Relaxed structures from a DFT study of an ordered monolayer of C6H6O (R-OH → RO* + H*, R = phenyl, H* on a surface anion) on bare β-Ga2O3(010)

They can include metastable forms, forms that only their symmetry keeps from distorting, and reference structures, such as a clean host or a free molecule. Many lattices were held, and may come from another functional. Learned potentials proposed many of the starting structures, and made any amorphous part.

A slab (18 C, 24 Ga, 18 H and 39 O atoms), relaxed in rev-vdW-DF2 with the first 20 atoms held:
99
Lattice="2.8843 11.8541 0 -5.7975 0 0 0 0 36" pbc="T T F"
O -4.342 0.069 1.014
O -4.298 3.641 1.036
O -1.664 3.983 1
O -1.263 7.878 1
O 1.372 8.219 1.035
O 1.416 11.791 1.014
Ga -4.383 1.8 1.404
Ga -0.049 4.481 1.366
Ga -2.877 7.38 1.366
Ga 1.456 10.06 1.404
Ga -1.458 0.983 2.488
Ga -2.792 4.064 2.47
Ga -0.135 7.796 2.471
Ga -1.469 10.877 2.488
O 0.099 5.854 2.574
O -3.025 6.006 2.574
O 0.068 2.008 2.723
O -2.979 2.07 2.684
O 0.053 9.79 2.684
O -2.995 9.852 2.723
O -1.497 0.024 4.147
O -1.628 4.052 4.098
O -1.295 7.806 4.1
O 1.313 7.992 4.145
O -1.438 11.838 4.148
O -4.242 3.867 4.153
Ga -0.005 4.911 4.206
Ga -2.921 6.955 4.198
Ga -4.485 1.898 4.276
Ga 1.551 9.963 4.273
Ga -2.803 4.017 5.635
Ga -0.115 7.842 5.643
Ga -1.498 1.006 5.714
O -3.049 2.059 5.719
O -2.99 5.919 5.709
O 0.053 5.936 5.72
O 0.111 9.807 5.717
Ga -1.448 10.846 5.71
O 0.101 1.923 5.8
O -3.045 9.936 5.796
O -4.286 3.894 7.241
O -1.548 4.051 7.17
O -1.39 7.832 7.158
O 1.344 7.974 7.197
O -4.292 0.006 7.308
Ga 0.024 5.008 7.331
Ga -2.96 6.898 7.28
O 1.346 11.84 7.306
Ga -4.543 1.939 7.354
Ga 1.58 9.91 7.355
O -3.159 2.201 8.681
Ga -2.671 4.021 8.665
Ga -0.32 7.788 8.709
O 0.196 9.602 8.716
Ga -1.784 1.01 8.824
O -3.135 5.856 8.849
Ga -1.17 10.818 8.813
O 0.202 6.02 8.875
O -2.887 10.107 8.942
O -0.086 1.767 8.952
H -4.196 5.937 9.023
H -0.258 2.621 9.462
H -2.725 9.247 9.457
O -2.93 0.012 10.05
O -1.692 8.081 10.016
O -1.395 3.773 10.067
H -3.749 4.44 11.193
H -0.606 0.344 11.301
H 0.138 6.628 11.339
C -1.801 7.592 11.282
C 0.284 11.357 11.303
C -1.752 3.603 11.37
H 2.016 8.435 11.525
H -1.648 10.411 11.56
H 0.176 2.775 11.875
C -3.019 3.961 11.857
C -0.766 6.876 11.903
C 1.532 11.625 11.861
C -2.974 7.869 12.003
C -0.671 10.624 12.005
C -0.815 3.044 12.254
C -3.336 3.75 13.198
C -0.897 6.473 13.231
C 1.808 11.183 13.155
C -3.092 7.459 13.332
C -0.377 10.164 13.289
C -1.146 2.832 13.591
H -4.321 4.048 13.564
H -3.018 11.411 13.599
H -0.084 5.913 13.699
H -1.12 9.565 13.822
H 1.786 7.688 13.875
C 0.858 10.455 13.872
C -2.054 6.765 13.957
C -2.409 3.177 14.073
H -0.406 2.383 14.26
H 1.086 10.101 14.88
H -2.153 6.435 14.993
H -2.669 3.012 15.12

A slab (18 C, 24 Ga, 18 H and 39 O atoms), relaxed in rev-vdW-DF2 with the first 20 atoms held:
99
Lattice="2.8843 11.8541 0 -5.7975 0 0 0 0 36" pbc="T T F"
O -4.342 0.069 1.014
O -4.298 3.641 1.036
O -1.664 3.983 1
O -1.263 7.878 1
O 1.372 8.219 1.035
O 1.416 11.791 1.014
Ga -4.383 1.8 1.404
Ga -0.049 4.481 1.366
Ga -2.877 7.38 1.366
Ga 1.456 10.06 1.404
Ga -1.458 0.983 2.488
Ga -2.792 4.064 2.47
Ga -0.135 7.796 2.471
Ga -1.469 10.877 2.488
O 0.099 5.854 2.574
O -3.025 6.006 2.574
O 0.068 2.008 2.723
O -2.979 2.07 2.684
O 0.053 9.79 2.684
O -2.995 9.852 2.723
O -1.631 4.069 4.101
O -1.297 7.788 4.108
O -1.434 11.841 4.123
O -1.481 0.039 4.166
O -4.227 3.882 4.161
Ga 0 4.91 4.194
Ga -2.929 6.945 4.208
O 1.298 7.973 4.151
Ga -4.468 1.904 4.273
Ga 1.535 9.966 4.273
Ga -1.48 10.802 5.638
O -3.026 2.052 5.708
Ga -2.786 4.035 5.651
O 0.06 5.898 5.737
Ga -0.125 7.819 5.652
O 0.104 9.795 5.708
Ga -1.448 1.028 5.751
O 0.156 1.955 5.809
O -2.972 5.96 5.759
O -3.074 9.878 5.777
O -1.527 3.951 7.16
O -1.348 7.881 7.197
O -1.415 11.778 7.242
O -1.507 0.052 7.345
Ga -4.393 1.853 7.328
O -4.156 3.885 7.273
Ga 0.063 4.843 7.256
Ga -2.956 7.022 7.294
O 1.232 7.928 7.27
Ga 1.504 9.975 7.384
Ga -1.524 10.46 8.536
O -3.066 2.101 8.73
Ga -2.662 3.968 8.669
Ga -0.174 7.806 8.706
O 0.054 1.898 8.814
O 0.113 5.848 8.827
O -2.925 5.94 8.814
O -3.084 9.727 8.797
O 0.088 9.725 8.758
Ga -1.601 0.982 8.978
H -0.429 5.414 9.545
H -2.458 6.39 9.576
H -5.281 2.07 9.66
O -1.577 4.054 10.211
O -1.203 7.598 10.261
O -1.919 0.24 10.6
H -2.428 10.937 10.659
H -4.059 4.987 10.808
H 1.175 8.785 10.833
C -2.129 4.219 11.461
C -0.703 7.897 11.507
C -2.715 11.423 11.595
C -1.066 0.171 11.668
C -3.427 4.717 11.662
C 0.554 8.498 11.691
H -0.35 3.471 12.413
H -2.462 7.114 12.474
C -1.341 3.899 12.573
C -1.488 7.582 12.624
H -0.928 10.822 12.637
C -1.899 11.315 12.721
C -1.508 0.661 12.907
H -2.491 1.132 12.965
C -3.9 4.946 12.957
C 1.005 8.787 12.982
H 0.907 5.387 13.095
H 1.975 9.271 13.11
C -1.827 4.115 13.861
C -1.022 7.865 13.906
C -0.694 0.546 14.033
C -2.343 11.806 13.95
C -3.102 4.649 14.063
C 0.224 8.471 14.096
H -1.195 3.86 14.716
H -1.649 7.61 14.765
H -1.711 11.716 14.836
H -1.054 0.935 14.99
H -3.473 4.836 15.073
H 0.583 8.702 15.101

A slab (18 C, 24 Ga, 18 H and 39 O atoms), relaxed in rev-vdW-DF2 with the first 20 atoms held:
99
Lattice="2.8843 11.8541 0 -5.7975 0 0 0 0 36" pbc="T T F"
O -4.342 0.069 1.014
O -4.298 3.641 1.036
O -1.664 3.983 1
O -1.263 7.878 1
O 1.372 8.219 1.035
O 1.416 11.791 1.014
Ga -4.383 1.8 1.404
Ga -0.049 4.481 1.366
Ga -2.877 7.38 1.366
Ga 1.456 10.06 1.404
Ga -1.458 0.983 2.488
Ga -2.792 4.064 2.47
Ga -0.135 7.796 2.471
Ga -1.469 10.877 2.488
O 0.099 5.854 2.574
O -3.025 6.006 2.574
O 0.068 2.008 2.723
O -2.979 2.07 2.684
O 0.053 9.79 2.684
O -2.995 9.852 2.723
O -1.492 0.022 4.148
O -4.24 3.87 4.144
O -1.633 4.054 4.101
O -1.301 7.807 4.099
O -1.433 11.837 4.145
Ga -0.007 4.905 4.199
Ga -2.925 6.949 4.207
O 1.312 7.992 4.152
Ga -4.479 1.899 4.273
Ga 1.556 9.961 4.27
Ga -2.814 4.02 5.644
Ga -0.129 7.841 5.639
Ga -1.483 1.017 5.709
O -3.041 2.055 5.717
O -2.981 5.925 5.722
O 0.063 5.941 5.71
O 0.12 9.799 5.715
Ga -1.432 10.854 5.711
O 0.114 1.928 5.793
O -3.029 9.932 5.795
O -4.276 3.889 7.198
O -1.539 4.032 7.159
O -1.381 7.799 7.182
O 1.356 7.963 7.247
O -4.285 0.023 7.299
O -1.523 0.002 7.304
Ga 0.031 4.968 7.286
Ga -2.955 6.845 7.338
Ga 1.602 9.92 7.335
Ga -4.515 1.954 7.353
O 0.213 9.673 8.645
O -3.129 2.259 8.713
Ga -2.605 4.071 8.714
Ga -0.256 7.846 8.676
Ga -1.768 1.037 8.814
Ga -1.163 10.857 8.818
O -0.044 1.736 8.941
O -3.123 5.837 8.884
O 0.205 6.008 8.857
H 1.257 5.925 9.043
O -2.847 10.073 8.956
H -0.206 2.598 9.456
H -2.665 9.217 9.454
O -1.223 3.759 10.007
O -0.021 11.846 10.046
O -1.482 8.077 10.121
H 0.912 9.02 10.961
C -3.253 0.479 11.303
C -1.081 4.241 11.273
H -2.329 11.403 11.298
H -3.033 5.17 11.397
C -1.139 8.459 11.388
H -4.887 3.409 11.454
H -1.353 1.479 11.577
C 0.138 8.933 11.729
C -4.491 0.154 11.858
C -2.107 4.936 11.929
C -2.324 1.233 12.016
C 0.116 3.973 11.957
H -3.108 8 12.119
C -2.128 8.404 12.382
C 0.403 9.359 13.033
C -4.781 0.569 13.157
C -2.634 1.664 13.307
C 0.277 4.392 13.278
C -1.938 5.339 13.253
H 1.393 9.756 13.269
H 0.055 0.298 13.6
C -1.847 8.815 13.683
H -1.909 2.276 13.85
H -4.583 4.172 13.792
H -2.747 5.877 13.751
C -3.858 1.324 13.885
C -0.748 5.076 13.936
C -0.582 9.302 14.018
H -2.626 8.744 14.447
H -4.099 1.655 14.897
H -0.619 5.407 14.968
H -0.367 9.641 15.034

A slab (18 C, 24 Ga, 18 H and 39 O atoms), relaxed in rev-vdW-DF2 with the first 20 atoms held:
99
Lattice="2.8843 11.8541 0 -5.7975 0 0 0 0 36" pbc="T T F"
O -4.342 0.069 1.014
O -4.298 3.641 1.036
O -1.664 3.983 1
O -1.263 7.878 1
O 1.372 8.219 1.035
O 1.416 11.791 1.014
Ga -4.383 1.8 1.404
Ga -0.049 4.481 1.366
Ga -2.877 7.38 1.366
Ga 1.456 10.06 1.404
Ga -1.458 0.983 2.488
Ga -2.792 4.064 2.47
Ga -0.135 7.796 2.471
Ga -1.469 10.877 2.488
O 0.099 5.854 2.574
O -3.025 6.006 2.574
O 0.068 2.008 2.723
O -2.979 2.07 2.684
O 0.053 9.79 2.684
O -2.995 9.852 2.723
O -1.491 0.022 4.149
O -4.217 3.877 4.121
O -1.603 4.058 4.071
O -1.299 7.801 4.113
Ga 0.018 4.915 4.189
Ga -2.929 6.955 4.222
O 1.304 7.989 4.171
O -1.434 11.812 4.161
Ga -4.465 1.877 4.253
Ga 1.553 9.959 4.283
Ga -2.789 4.038 5.566
Ga -1.454 1.023 5.711
O -3.025 2.054 5.692
O 0.078 5.929 5.71
Ga -0.146 7.833 5.669
O 0.104 9.793 5.739
Ga -1.466 10.835 5.747
O 0.141 1.945 5.759
O -2.966 5.949 5.761
O -3.07 9.919 5.825
O -4.224 3.867 7.123
O -1.508 3.97 7.093
O -1.362 7.787 7.233
O -1.498 0.079 7.32
Ga -4.432 1.893 7.284
Ga 0.041 4.918 7.256
O 1.307 7.963 7.334
O -1.406 11.842 7.327
Ga -2.958 6.893 7.403
Ga 1.497 9.977 7.364
Ga -2.793 4.05 8.449
Ga -0.205 7.855 8.723
O 0.085 9.762 8.7
O 0.119 2.07 8.817
O -2.981 2.251 8.759
O 0.194 5.881 8.835
Ga -1.521 1.113 8.875
O -3.034 5.78 8.914
O -3.018 9.94 8.895
Ga -1.359 10.853 8.941
H 1.18 5.811 9.107
H -5.137 1.648 9.561
H 2.241 10.31 9.649
O -4.369 0.272 10.269
O -1.089 7.766 10.335
O -1.469 0.041 10.365
H -1.4 2.71 10.879
H 1.373 8.418 11.172
H -1.517 9.651 11.303
C -0.497 7.365 11.49
C -1.476 0.655 11.599
C -1.494 11.794 11.608
C -1.449 2.048 11.751
C 0.786 7.8 11.863
C -1.511 10.466 12.035
H -2.228 6.229 12.071
H -4.359 2.017 12.194
C -1.238 6.573 12.382
C -4.377 0.982 12.541
H 1.365 10.609 12.609
C 1.389 11.693 12.734
C -1.456 2.62 13.025
H -1.424 3.707 13.119
C 1.29 7.497 13.129
H -3.523 7.873 13.415
C -1.502 10.175 13.403
C -0.724 6.276 13.645
H -1.478 9.131 13.727
C -4.389 0.682 13.896
C -1.493 0.416 13.996
C 0.536 6.742 14.031
C -1.479 1.807 14.154
H -1.322 5.683 14.342
C -1.504 11.206 14.337
H -4.388 1.498 14.621
H 1.378 11.62 14.873
H 0.929 6.519 15.025
H -1.479 2.25 15.153
H -1.498 10.981 15.407

A slab (12 C, 24 Ga, 12 H and 38 O atoms), relaxed in rev-vdW-DF2 with the first 20 atoms held:
86
Lattice="2.8843 11.8541 0 -5.7975 0 0 0 0 36" pbc="T T F"
O -4.342 0.069 1.014
O -4.298 3.641 1.036
O -1.664 3.983 1
O -1.263 7.878 1
O 1.372 8.219 1.035
O 1.416 11.791 1.014
Ga -4.383 1.8 1.404
Ga -0.049 4.481 1.366
Ga -2.877 7.38 1.366
Ga 1.456 10.06 1.404
Ga -1.458 0.983 2.488
Ga -2.792 4.064 2.47
Ga -0.135 7.796 2.471
Ga -1.469 10.877 2.488
O 0.099 5.854 2.574
O -3.025 6.006 2.574
O 0.068 2.008 2.723
O -2.979 2.07 2.684
O 0.053 9.79 2.684
O -2.995 9.852 2.723
O -1.511 0.022 4.144
O -4.211 3.905 4.145
O -1.622 4.096 4.107
O -1.288 7.748 4.127
O -1.457 11.84 4.143
Ga -4.467 1.915 4.242
Ga 0.016 4.923 4.212
Ga -2.929 6.918 4.229
O 1.301 7.957 4.169
Ga 1.549 9.949 4.242
Ga -1.531 1.048 5.697
O -3.068 2.109 5.697
O 0.029 2.068 5.664
Ga -2.758 4.036 5.656
Ga -0.138 7.79 5.679
O 0.09 9.784 5.662
Ga -1.48 10.84 5.713
O -2.972 5.944 5.797
O 0.069 5.866 5.793
O -3.035 9.85 5.758
O -1.337 0.023 7.219
O -4.14 0.09 7.184
Ga -4.732 1.899 7.233
O -1.334 7.878 7.246
Ga 1.408 9.994 7.167
O -1.572 3.968 7.277
O 1.333 8.036 7.3
O -4.19 3.793 7.379
Ga 0.037 4.866 7.371
Ga -2.93 6.975 7.38
O 0.183 9.864 8.621
Ga -2.792 4.213 8.701
O 0.198 1.945 8.848
O 0.164 5.999 8.826
Ga -0.171 7.972 8.754
O -3.069 5.997 8.921
Ga -0.856 0.472 9.042
Ga -1.031 11.214 8.958
H 1.142 5.962 9.127
O -2.747 10.834 9.428
O -2.642 0.574 9.71
H -2.885 1.533 9.946
O -2.739 3.129 10.175
O -0.706 7.888 10.506
H -1.54 5.501 10.728
H 1.553 9.338 10.84
C -1.775 3.381 11.162
C -1.208 4.646 11.323
C -0.467 8.832 11.462
C 0.755 9.517 11.566
H -1.881 1.349 11.909
C -1.39 2.321 11.989
C -0.195 4.83 12.268
H -2.411 8.522 12.339
H 0.248 5.824 12.373
C -1.47 9.071 12.417
C 0.952 10.444 12.59
H 1.911 10.966 12.648
C -0.378 2.521 12.931
C 0.238 3.768 13.063
C -1.255 9.99 13.443
C -0.049 10.692 13.532
H -0.066 1.684 13.561
H -4.756 3.913 13.788
H -2.043 10.157 14.182
H 0.111 11.417 14.333

A slab (12 C, 24 Ga, 12 H and 38 O atoms), relaxed in rev-vdW-DF2 with the first 20 atoms held:
86
Lattice="2.8843 11.8541 0 -5.7975 0 0 0 0 36" pbc="T T F"
O -4.342 0.069 1.014
O -4.298 3.641 1.036
O -1.664 3.983 1
O -1.263 7.878 1
O 1.372 8.219 1.035
O 1.416 11.791 1.014
Ga -4.383 1.8 1.404
Ga -0.049 4.481 1.366
Ga -2.877 7.38 1.366
Ga 1.456 10.06 1.404
Ga -1.458 0.983 2.488
Ga -2.792 4.064 2.47
Ga -0.135 7.796 2.471
Ga -1.469 10.877 2.488
O 0.099 5.854 2.574
O -3.025 6.006 2.574
O 0.068 2.008 2.723
O -2.979 2.07 2.684
O 0.053 9.79 2.684
O -2.995 9.852 2.723
O -1.628 4.064 4.115
O -1.313 7.797 4.078
O 1.301 7.978 4.122
O -1.431 11.845 4.136
O -1.491 0.045 4.164
O -4.228 3.872 4.173
Ga 0.004 4.908 4.215
Ga -2.935 6.942 4.196
Ga -4.48 1.902 4.274
Ga 1.543 9.977 4.271
Ga -0.119 7.836 5.575
O -3.025 2.064 5.733
Ga -2.777 4.032 5.672
O -2.99 5.938 5.728
O 0.054 5.916 5.748
O 0.116 9.799 5.696
Ga -1.448 10.823 5.682
Ga -1.461 1.004 5.756
O 0.134 1.941 5.814
O -3.051 9.917 5.759
O -1.379 7.875 7.109
O 1.312 7.995 7.148
O -1.555 4.063 7.242
Ga -4.41 1.873 7.316
O -4.231 3.886 7.323
Ga -2.944 6.96 7.275
O -1.407 11.785 7.281
O -1.52 0.009 7.36
Ga 0.042 4.967 7.369
Ga 1.637 9.95 7.387
Ga -0.109 7.809 8.482
O -3.024 2.102 8.673
Ga -2.721 4.005 8.732
O -3.107 5.949 8.838
Ga -1.469 10.635 8.769
Ga -1.569 1.03 8.937
O 0.085 1.901 8.895
O 0.134 6.055 8.889
O 0.062 9.593 8.869
O -3.028 9.775 8.853
H -4.107 6.01 9.085
H -5.126 1.481 9.58
O -4.239 0.05 10.213
H 1.099 10.787 10.209
O -2.063 3.828 10.458
C 0.987 11.73 10.776
C -3.226 0.38 10.993
H 0.304 3.25 11.227
C -1.284 4.685 11.171
H -2.677 6.339 11.253
C -0.015 4.235 11.572
C -1.698 5.972 11.56
H -2.878 11.467 11.713
C -0.916 0.132 11.794
C -3.446 1.309 12.037
H -4.429 1.769 12.132
C 0.828 5.045 12.329
C -0.842 6.782 12.31
H -3.977 4.68 12.605
H -1.176 7.783 12.599
C 0.423 6.33 12.7
C -1.172 0.986 12.839
C -2.437 1.608 12.929
H 1.086 6.971 13.285
H -0.416 1.178 13.602
H -2.629 2.327 13.729

A slab (12 C, 24 Ga, 12 H and 38 O atoms), relaxed in rev-vdW-DF2 with the first 20 atoms held:
86
Lattice="2.8843 11.8541 0 -5.7975 0 0 0 0 36" pbc="T T F"
O -4.342 0.069 1.014
O -4.298 3.641 1.036
O -1.664 3.983 1
O -1.263 7.878 1
O 1.372 8.219 1.035
O 1.416 11.791 1.014
Ga -4.383 1.8 1.404
Ga -0.049 4.481 1.366
Ga -2.877 7.38 1.366
Ga 1.456 10.06 1.404
Ga -1.458 0.983 2.488
Ga -2.792 4.064 2.47
Ga -0.135 7.796 2.471
Ga -1.469 10.877 2.488
O 0.099 5.854 2.574
O -3.025 6.006 2.574
O 0.068 2.008 2.723
O -2.979 2.07 2.684
O 0.053 9.79 2.684
O -2.995 9.852 2.723
O -1.626 4.066 4.116
O -1.313 7.793 4.077
O 1.298 7.976 4.12
O -1.433 11.846 4.136
O -1.492 0.045 4.163
O -4.228 3.875 4.173
Ga 0.005 4.912 4.221
Ga -2.936 6.942 4.195
Ga -4.482 1.904 4.274
Ga 1.541 9.977 4.269
Ga -0.12 7.832 5.575
O -3.029 2.07 5.731
Ga -2.776 4.035 5.671
O -2.996 5.939 5.726
O 0.114 9.799 5.693
Ga -1.452 10.82 5.68
Ga -1.466 1.01 5.751
O 0.13 1.946 5.814
O 0.048 5.912 5.762
O -3.051 9.906 5.752
O -1.382 7.877 7.105
O 1.302 7.992 7.145
O -1.52 0.002 7.346
Ga -4.417 1.869 7.317
O -4.248 3.889 7.338
O -1.571 4.074 7.255
Ga -2.948 6.966 7.27
O -1.416 11.783 7.277
Ga 0.027 4.975 7.396
Ga 1.631 9.947 7.377
Ga -0.117 7.815 8.481
O -3.012 2.087 8.649
Ga -2.758 4.001 8.727
O -3.096 5.971 8.836
O -3.041 9.779 8.846
Ga -1.481 10.634 8.767
Ga -1.569 1.006 8.927
O 0.07 1.913 8.896
O 0.12 6.066 8.923
O 0.054 9.598 8.869
H -4.077 6.051 9.114
H -5.145 1.512 9.594
O -4.263 0.05 10.207
H 1.083 10.796 10.248
O -2.191 3.903 10.484
C 0.963 11.756 10.785
C -3.255 0.403 10.982
H -0.472 5.729 11.26
C -2.424 4.848 11.434
H -2.901 11.548 11.736
C -0.948 0.2 11.8
H -4.457 4.212 11.791
C -1.418 5.754 11.804
C -3.489 1.361 11.994
H -4.473 1.828 12.054
C -3.662 4.899 12.098
C -1.22 1.078 12.822
C -1.649 6.685 12.817
C -2.491 1.69 12.888
C -3.879 5.822 13.123
H -0.859 7.392 13.083
C -2.875 6.722 13.489
H -0.47 1.296 13.584
H 0.953 5.838 13.632
H -2.695 2.435 13.662
H -3.048 7.446 14.287

A slab (6 C, 24 Ga, 6 H and 37 O atoms), relaxed in rev-vdW-DF2 with the first 20 atoms held:
73
Lattice="2.8843 11.8541 0 -5.7975 0 0 0 0 36" pbc="T T F"
O -4.342 0.069 1.014
O -4.298 3.641 1.036
O -1.664 3.983 1
O -1.263 7.878 1
O 1.372 8.219 1.035
O 1.416 11.791 1.014
Ga -4.383 1.8 1.404
Ga -0.049 4.481 1.366
Ga -2.877 7.38 1.366
Ga 1.456 10.06 1.404
Ga -1.458 0.983 2.488
Ga -2.792 4.064 2.47
Ga -0.135 7.796 2.471
Ga -1.469 10.877 2.488
O 0.099 5.854 2.574
O -3.025 6.006 2.574
O 0.068 2.008 2.723
O -2.979 2.07 2.684
O 0.053 9.79 2.684
O -2.995 9.852 2.723
O -1.479 0.015 4.143
O -4.218 3.893 4.136
O -1.607 4.083 4.075
O -1.3 7.783 4.119
Ga -4.48 1.885 4.23
Ga 0.018 4.942 4.218
Ga -2.935 6.947 4.233
O 1.292 7.97 4.165
O -1.411 11.819 4.158
Ga 1.553 9.946 4.253
Ga -2.778 4.06 5.578
Ga -1.46 1.006 5.719
O 0.1 1.979 5.728
O -3.035 2.057 5.658
Ga -0.17 7.824 5.689
O -2.968 9.851 5.703
Ga -1.394 10.835 5.747
O 0.036 5.917 5.771
O -2.969 5.97 5.8
O 0.149 9.764 5.759
Ga -4.362 1.907 7.147
O -1.573 3.858 7.115
O -4.312 3.841 7.166
O 1.181 11.805 7.227
O -4.464 0.043 7.272
O -1.335 7.884 7.312
Ga 1.753 9.928 7.257
Ga -0.062 4.9 7.354
O 1.319 7.997 7.37
Ga -2.919 6.891 7.47
Ga -2.881 4.023 8.487
Ga -0.083 7.54 8.712
O -3.178 2.178 8.76
O -2.86 5.768 8.919
O 0.067 5.762 8.924
O -3.18 9.963 8.873
Ga -1.992 0.724 8.965
Ga -2.182 11.461 9.065
O -0.286 1.093 9.474
O -0.404 11.403 9.778
H -0.156 10.425 9.895
O -0.083 8.786 10.063
H -3.812 7.049 10.404
C 1.777 7.724 11.24
C 0.713 8.627 11.196
C 0.441 9.453 12.292
H -0.414 10.132 12.259
H -2.357 6.986 12.384
C -3.2 7.681 12.368
C 1.27 9.4 13.414
C -3.44 8.525 13.454
H -2.788 8.494 14.329
H 1.058 10.053 14.264

A slab (6 C, 24 Ga, 6 H and 37 O atoms), relaxed in rev-vdW-DF2 with the first 20 atoms held:
73
Lattice="2.8843 11.8541 0 -5.7975 0 0 0 0 36" pbc="T T F"
O -4.342 0.069 1.014
O -4.298 3.641 1.036
O -1.664 3.983 1
O -1.263 7.878 1
O 1.372 8.219 1.035
O 1.416 11.791 1.014
Ga -4.383 1.8 1.404
Ga -0.049 4.481 1.366
Ga -2.877 7.38 1.366
Ga 1.456 10.06 1.404
Ga -1.458 0.983 2.488
Ga -2.792 4.064 2.47
Ga -0.135 7.796 2.471
Ga -1.469 10.877 2.488
O 0.099 5.854 2.574
O -3.025 6.006 2.574
O 0.068 2.008 2.723
O -2.979 2.07 2.684
O 0.053 9.79 2.684
O -2.995 9.852 2.723
O -1.618 4.106 4.087
O -1.325 7.774 4.106
O -1.415 11.833 4.14
O 1.397 11.852 4.124
O -4.237 3.906 4.154
Ga 0.007 4.961 4.23
Ga -2.954 6.921 4.239
O 1.287 7.959 4.163
Ga -4.496 1.899 4.271
Ga 1.571 9.932 4.265
Ga -2.793 4.036 5.59
Ga -1.525 1.033 5.657
O 0.062 1.96 5.748
O -3.075 2.08 5.676
Ga -0.215 7.847 5.659
O 0.176 9.745 5.733
O -2.923 9.834 5.71
Ga -1.349 10.831 5.697
O -2.981 5.967 5.823
O 0.054 5.954 5.786
O -1.571 3.901 7.114
O -4.286 0.02 7.219
O -4.367 3.811 7.242
O 1.283 11.793 7.159
Ga -4.603 1.898 7.328
O -1.323 7.908 7.308
Ga 1.881 9.962 7.304
Ga -0.062 4.948 7.378
Ga -2.897 6.892 7.487
O 1.394 8.086 7.506
Ga -2.877 4.023 8.483
Ga -0.047 7.608 8.727
Ga -1.779 0.841 8.8
O -3.055 2.193 8.791
O -2.945 5.763 8.924
O -0.012 5.825 8.946
O 0.038 1.316 9.007
O -3.141 10.177 8.98
Ga -1.907 11.492 9.007
O -0.13 11.509 9.742
H 0.152 10.549 9.896
O -0.098 8.862 10.079
H -2.086 7.029 10.369
C -2.017 7.798 11.146
C -1.009 8.764 11.124
H -3.763 7.06 12.158
C -2.966 7.808 12.169
C -0.916 9.702 12.161
H -0.096 10.423 12.169
C -2.906 8.762 13.186
C -1.869 9.697 13.183
H -3.656 8.77 13.98
H -1.79 10.433 13.986

A slab (6 C, 24 Ga, 6 H and 37 O atoms), relaxed in rev-vdW-DF2 with the first 20 atoms held:
73
Lattice="2.8843 11.8541 0 -5.7975 0 0 0 0 36" pbc="T T F"
O -4.342 0.069 1.014
O -4.298 3.641 1.036
O -1.664 3.983 1
O -1.263 7.878 1
O 1.372 8.219 1.035
O 1.416 11.791 1.014
Ga -4.383 1.8 1.404
Ga -0.049 4.481 1.366
Ga -2.877 7.38 1.366
Ga 1.456 10.06 1.404
Ga -1.458 0.983 2.488
Ga -2.792 4.064 2.47
Ga -0.135 7.796 2.471
Ga -1.469 10.877 2.488
O 0.099 5.854 2.574
O -3.025 6.006 2.574
O 0.068 2.008 2.723
O -2.979 2.07 2.684
O 0.053 9.79 2.684
O -2.995 9.852 2.723
O -1.48 0.002 4.141
O -4.238 3.899 4.149
O -1.629 4.111 4.086
O -1.348 7.797 4.09
O -1.415 11.818 4.148
Ga 0.003 4.946 4.218
Ga -2.969 6.923 4.234
O 1.276 7.972 4.159
Ga -4.487 1.886 4.278
Ga 1.582 9.942 4.261
Ga -2.806 4.029 5.594
Ga -0.241 7.851 5.626
Ga -1.503 1.024 5.696
O -3.057 2.061 5.668
O -2.925 9.831 5.728
Ga -1.355 10.839 5.721
O 0.084 1.954 5.765
O -2.983 5.984 5.82
O 0.065 5.971 5.751
O 0.184 9.746 5.756
O -1.55 3.917 7.079
O -4.282 0.012 7.238
O -4.311 3.834 7.183
O 1.329 11.799 7.22
Ga -4.562 1.904 7.345
Ga -0.033 4.93 7.32
O -1.296 7.897 7.294
Ga 1.795 9.983 7.267
Ga -2.889 6.904 7.477
O 1.445 8.135 7.599
Ga -2.842 4.066 8.473
O -3.023 2.249 8.749
Ga -0.073 7.544 8.72
Ga -1.761 0.847 8.918
O -2.779 5.805 8.932
O 0.164 5.775 8.885
O -2.95 10.215 8.948
O 0.079 1.31 9.025
Ga -1.662 11.611 9.111
H -3.096 9.568 9.685
O -0.007 11.566 9.834
O -0.352 8.672 10.118
H -3.813 7.282 10.342
C 1.807 8.078 11.077
C 0.603 8.806 11.087
H -2.108 7.709 12.057
C -3.035 8.284 12.083
C 0.365 9.722 12.124
H -0.567 10.287 12.124
C -3.268 9.207 13.101
C 1.321 9.914 13.117
H -2.524 9.363 13.884
H 1.121 10.634 13.914

A slab (6 C, 24 Ga, 6 H and 37 O atoms), relaxed in rev-vdW-DF2 with the first 20 atoms held:
73
Lattice="2.8843 11.8541 0 -5.7975 0 0 0 0 36" pbc="T T F"
O -4.342 0.069 1.014
O -4.298 3.641 1.036
O -1.664 3.983 1
O -1.263 7.878 1
O 1.372 8.219 1.035
O 1.416 11.791 1.014
Ga -4.383 1.8 1.404
Ga -0.049 4.481 1.366
Ga -2.877 7.38 1.366
Ga 1.456 10.06 1.404
Ga -1.458 0.983 2.488
Ga -2.792 4.064 2.47
Ga -0.135 7.796 2.471
Ga -1.469 10.877 2.488
O 0.099 5.854 2.574
O -3.025 6.006 2.574
O 0.068 2.008 2.723
O -2.979 2.07 2.684
O 0.053 9.79 2.684
O -2.995 9.852 2.723
O -4.239 3.875 4.148
O -1.599 4.082 4.071
O -1.322 7.78 4.078
O 1.309 7.985 4.148
O -1.495 0.022 4.15
Ga 0.019 4.936 4.212
Ga -2.943 6.934 4.199
O -1.44 11.837 4.156
Ga -4.499 1.883 4.319
Ga 1.563 9.978 4.313
Ga -2.786 3.984 5.547
Ga -0.135 7.873 5.565
Ga -1.516 0.984 5.734
O -3.022 2.084 5.684
O -3.004 5.898 5.725
O 0.051 5.956 5.743
O 0.088 9.782 5.688
Ga -1.428 10.872 5.739
O 0.088 1.905 5.836
O -3.032 9.949 5.834
O -4.398 3.859 7.233
O -1.611 4.093 7.168
O -1.341 7.796 7.161
O 1.427 7.991 7.212
O -4.261 0.017 7.346
Ga -2.905 6.884 7.286
O 1.304 11.841 7.334
Ga -0.038 5.02 7.354
Ga -4.794 1.871 7.571
Ga 1.8 9.978 7.551
Ga -2.933 3.992 8.442
Ga -0.023 7.804 8.478
O -3.199 2.256 8.849
O 0.216 9.564 8.823
Ga -1.222 10.754 8.85
Ga -1.76 1.067 8.865
O -3.106 5.819 8.912
O 0.162 6.035 8.928
O -0.183 1.909 9.008
O -2.813 9.942 8.998
H -4.132 5.93 9.127
O -0.04 11.837 10.026
H -0.653 0.517 11.291
C 0.332 11.328 11.258
H -1.504 10.197 11.491
C 1.552 11.699 11.828
C -0.539 10.469 11.934
C 1.899 11.202 13.084
C -0.174 9.969 13.185
H -2.944 11.494 13.527
H -0.857 9.298 13.71
C 1.044 10.332 13.764
H 1.326 9.941 14.744
